Simulation summary

Compound; Symmetry; Case; Functional; Remark; Result
Al3Pt2; P-3m1; free-standing (10-10) slab, 2.99 nm thick,, 25-atomic-layer slab, Al termination on both surfaces, 300 K, current ∥ [1-210], atomic-sphere projection; DFT-r2SCAN; -; relative surface-state contribution to the ballistic conductance (states with over 75% weight within 5 Å of the surface) 0.0 %
Pt at the Σ17 (530)/[001] STGB of body-centered cubic Mo; -; solute swapped for a Mo atom 2.6 Å from the plane of the boundary, one per 0.87 nm² of boundary area; DFT-r2SCAN; this method missed its lab check; E_seg relative to a substitutional site in bulk Mo (negative if bound) -0.48 eV
tetragonal rutile tin dioxide; -; Hg substitutional on Sn, net magnetization 1 μB (q = -1), 0 μB (q = -2); DD-r2SCAN; such values missed their lab check; "vertical emission energy for radiative electron capture at charge state -1 0.45 eV; vertical photoionization energy for electron emission from charge state -2 2.16 eV; vertical photoluminescence energy for hole capture at charge -2 1.83 eV; vertical photoionization energy for hole emission from charge state -1 3.54 eV"
cation-codoped polar orthorhombic Hf0.5Zr0.5O2 containing Sr (6.25% of cation sites) and Nb (12.5% of cation sites); -; zero stress, one Hf13Zr13Nb4Sr2O64 special quasirandom structure (SQS); DFT-r2SCAN; not checked against measurements; "Hill-averaged bulk modulus 182 GPa; GH 91 GPa"
gaseous CuH(hfac); -; name: (hexafluoroacetylacetonato)hydridocopper; binary-encounter-Bethe (BEB) theory on G0W0 levels//ωB97X-D3(BJ); not checked against measurements; "total ionization cross section at an incident electron energy of 12 eV 0.251 Å²; total ionization cross section at an incident electron energy of 15 eV 1.06 Å²; total ionization cross section at an incident electron energy of 20 eV 3.82 Å²; total ionization cross section at an incident electron energy of 30 eV 9.92 Å²; total ionization cross section at an incident electron energy of 50 eV 16.8 Å²; total ionization cross section at an incident electron energy of 70 eV 19.7 Å²"
a-In-Zn-O (cation ratio In:Zn = 2:1); -; "In atom (bonded to 5 O; 2.19 Å from the defect) at an O vacancy (charge +2; the missing O was bonded to 2 In and 2 Zn; nearest metals Zn at 2.0 Å, In at 2.2 Å, Zn at 2.3 Å, In at 2.4 Å and In at 3.6 Å)"; HSE06 on r2SCAN geometries; "such values missed their lab check, which had only other elements; a learned potential made the glass; includes a lasting rearrangement of the glass"; ¹¹⁵In quadrupolar coupling constant C_Q 162 MHz
wz-ZnO(10-10) surface, modified from bare by replacing O with 2 F (6.0 nm⁻²); -; recoil ejection of ZnF from the surface, E_kick = 12.09 eV away from the surface along its normal, on ZnF as a whole incl. bridging ligands, single run, 1 Zn-O, 2 Zn-F and 1 F-Zn anchoring bonds, Zn 0.75 Å below the topmost atom, 1.34 nm² cell, 0 K, fragment tracked as kicked atoms with attached ligands, dissociated ones removed; r2SCAN molecular dynamics; may be off, as the trajectory didn't conserve energy well; "kinetic energy associated with the fragment's normal velocity at 95.9 fs 2.02 eV; kinetic energy associated with the fragment's normal velocity at 121.77 fs 1.25 eV; kinetic energy associated with the fragment's normal velocity at 156.18 fs 0.85 eV"
perovskite SrZrO3 with 1 Na for Sr and 1 F for O in 8 formula units; -; lowest arrangement found, stress-free, space group Pm; DD-PBE0 on r2SCAN+rVV10 geometries; not checked against measurements; theoretical energy gap 5.84 eV